Crystal	Case	Method	Remark	Result
reaction Al(C2H5)2(dmap)* → Al(C2H5)2* + dmap* on Al-terminated θ-CuAl2(001)	dmap: 1-dimethylamino-2-propoxide	harmonic transition-state theory on r2SCAN+rVV10//rev-vdW-DF2	the same calculation in rev-vdW-DF2 missed its lab check on barriers; no saddle, and the path may rise further	log10 of the forward rate constant in s⁻¹ at 200 °C 5.2; log10 of the forward rate constant in s⁻¹ at 300 °C 6.7; log10 of the forward rate constant in s⁻¹ at 400 °C 7.8; base-10 logarithm of the per-site reverse rate constant in s⁻¹ at 300 °C and unit coverages 6.3; common logarithm of the reaction probability per molecule striking the surface from the gas at 300 °C 0.0
HI* dissociation into H* and I* on N(CH3)2-covered Mo(110) (N(CH3)2 coverage 4.5 nm⁻²)	1.12 nm² cell	harmonic transition-state theory on r2SCAN+rVV10//rev-vdW-DF2	the same calculation in rev-vdW-DF2 missed its lab check on clean surfaces' barriers; the layer rearranges into a higher form than its reference, and a lower one may exist; the saddle is mainly another motion than the bond's breaking	log10 of the forward rate constant in s⁻¹ at 200 °C 10.0; log10 of the forward rate constant in s⁻¹ at 300 °C 10.5; log10 of the forward rate constant in s⁻¹ at 400 °C 10.9; base-10 logarithm of the per-site reverse rate constant in s⁻¹ at 300 °C and unit coverages -11.4
reaction Ir(CH2CHCHCH2)(Cp)* → Ir(cyclo[CCHCHCHCH])(CH2CHCHCH2)* + H* on Ir(211) precovered with 7.7 NH per nm²	1.82 nm² cell	harmonic transition-state theory on optB88-vdW//rev-vdW-DF2	the same calculation in rev-vdW-DF2 missed its lab check on clean surfaces' barriers; may be too fast, as any rise to the separated fragments isn't counted	log10 of the forward rate constant in s⁻¹ at 200 °C 0.8; log10 of the forward rate constant in s⁻¹ at 300 °C 2.9; log10 of the forward rate constant in s⁻¹ at 400 °C 4.4
NH3* + Cl* -> NH2* + HCl* on Al/Ru-terminated RuAl (110)	-	harmonic transition-state theory on RPBE//rev-vdW-DF2	-	log10 of the forward rate coefficient in s⁻¹ per surface site at 200 °C, for unit coverages of the reactants -3.6; log10 of the forward rate coefficient in s⁻¹ per surface site at 300 °C, for unit coverages of the reactants -0.8; log10 of the forward rate coefficient in s⁻¹ per surface site at 400 °C, for unit coverages of the reactants 1.2; base-10 logarithm of the per-site reverse rate constant in s⁻¹ at 300 °C and unit coverages 10.6
reaction SiCl4* → SiCl3* + Cl* on Si-terminated MnP-type RhSi(011) (axes b < a < c) precovered with 3.8 PF3 per nm²	1.58 nm² cell	harmonic transition-state theory on rev-vdW-DF2	this method missed its lab check on clean surfaces' barriers; may be too fast, as any rise to the separated fragments isn't counted	log10 of the forward rate constant in s⁻¹ at 200 °C -2.2; log10 of the forward rate constant in s⁻¹ at 300 °C 0.2; log10 of the forward rate constant in s⁻¹ at 400 °C 1.9; log10 of the unblocked reaction probability per gas-surface encounter at 300 °C (no blocking by the layer) -12.3
reaction Rh(MeCp)(chd)* → Rh(MeCp)* + chd* on Rh(211) precovered with 7.3 CO per nm²	1.78 nm² cell, chd: 1,3-cyclohexadiene	harmonic transition-state theory on rev-vdW-DF2	this method missed its lab check on clean surfaces' barriers; the saddle has no imaginary mode on a rigid slab; the layer rearranges into a higher form than its reference, and a lower one may exist; the saddle is mainly another motion than the bond's breaking; may be too fast, as any rise to the separated fragments isn't counted	log10 of the forward rate constant in s⁻¹ at 200 °C -3.7; log10 of the forward rate constant in s⁻¹ at 300 °C -0.9; log10 of the forward rate constant in s⁻¹ at 400 °C 1.1; log10 of the unblocked reaction probability per gas-surface encounter at 300 °C (no blocking by the layer) -0.1
the reaction NiCp(NO)* → Ni(Cp)* + NO* on Al/Ni-terminated NiAl(110) precovered with 4.3 C2H5 per nm²	0.94 nm² cell	harmonic transition-state theory on RPBE//rev-vdW-DF2	the layer rearranges into a higher form than its reference, and a lower one may exist; the barrier may be too high, as the path starts above the reactants' lowest state; may be too fast, as any rise to the separated fragments isn't counted; the reactant is unbound in this method, so this means little	log10 of the forward rate constant in s⁻¹ at 200 °C 5.0; log10 of the forward rate constant in s⁻¹ at 300 °C 6.5; log10 of the forward rate constant in s⁻¹ at 400 °C 7.5
reaction Al(CH3CH(CH2)CH3)Cl* → AlCl* + CH3CH(CH2)CH3* on Al/Cu-terminated η2-CuAl(001) (axes b < c < a)	-	harmonic transition-state theory on r2SCAN+rVV10//rev-vdW-DF2	the same calculation in rev-vdW-DF2 missed its lab check on barriers; the saddle has no imaginary mode on a rigid slab	log10 of the forward rate constant in s⁻¹ at 200 °C 4.6; log10 of the forward rate constant in s⁻¹ at 300 °C 6.0; log10 of the forward rate constant in s⁻¹ at 400 °C 7.0; base-10 logarithm of the per-site reverse rate constant in s⁻¹ at 300 °C and unit coverages 6.9